First-principles data

otherwise hydrogen-covered germanium (001)-(2×1) surface, reaction Si(SiH3)4(g) → Si(SiH3)3* + SiH3* (dissociative adsorption) at the two atoms of one dimer (bare Ge and bare Ge), 2.56 nm² cell
functional: r2SCAN+rVV10
length of the new Si-Ge bond in the product (shorter of two): 2.39 Å
length of the new Si-Ge bond in the product (longer of two): 2.39 Å

otherwise hydrogen-covered germanium (001)-(2×1) surface, reaction Si2H6(g) → SiH3* + SiH3* (dissociative adsorption; SiH3 goes to the Ge atom and SiH3 to the Ga atom) at the two atoms of one dimer (bare Ge and bare Ga), 2.56 nm² cell
functional: r2SCAN+rVV10
length of the new Si-Ge bond in the product: 2.37 Å
length of the new Si-Ga bond in the product: 2.39 Å